Computed values

the reaction TiBr4* + AlH2* → AlH2Br* + TiBr3* on Al-terminated γ-TiAl(110)
functional: optB88-vdW//rev-vdW-DF2
remark: this method puts whole depositions too far uphill; a bond is so stretched that an adsorbate may be little more than its pieces
reaction energy with each species adsorbed separately: -0.13 eV

tetragonal rutile SnO$_{2}$, Al dopant on a Sn site, charge +1, spin 1, about C1 symmetry, nucleus: Al with 6 O at 1.84 to 2.10 Å, part of the defect, 2.09 Å from the atom with the most spin
functional: DD-PBE0 on HSE06 geometries
e²qQ/h of ²⁷Al: 4.05 MHz
net spin within the atom's Voronoi cell: -0.014 electrons

gas-phase dissociative electron attachment e⁻ + AlCl2(OEt) → AlCl2 + OEt⁻
functional: ωB97M-V//ωB97X-D3(BJ)
remark: not checked against measurements
thermodynamic threshold energy at 0 K: 3.29 eV

free pair of neutral lithium and cesium atoms, most stable electronic state found, E = 0 for the dissociated atoms
functional: scalar-relativistic r²SCAN
remark: not checked against measurements
V(r = 0.8 Å): 100.3 eV
V(r = 0.9 Å): 68.57 eV
V(r = 1 Å): 48.57 eV
V(r = 1.1 Å): 35.10 eV
V(r = 1.2 Å): 25.55 eV
V(r = 1.3 Å): 18.60 eV